Computed values

Task: estimate the ωB97M-V/SMD//B3LYP-D4 result for aqueous Ge-Si scission with OH⁻ as the etching species (GeH2(SiH3)-SiH3 cluster for SiGe) (1 further explicit water, etchant at 1 mol/L, direct path with no adduct) (remark: this method missed its lab check; with so few waters the separated reactants lie too high, so the etchant seems too reactive).
Answer: G(reactant complex) − G(separated reactants) at 25 °C 26.5 kJ/mol, free energy ΔG at 25 °C of the first activated complex, in which Ge-O forms as Ge-Si breaks, taking the separated reactants as zero 83.7 kJ/mol, ΔG of the intermediate vs. separated reactants (bond broken, new group bound to the center, 25 °C) 75.8 kJ/mol, Gibbs free energy of the second transition state (H transfer) relative to the separated reactants at 25 °C 96.7 kJ/mol and Gibbs free energy change from the separated reactants to the product complex at 25 °C 23.2 kJ/mol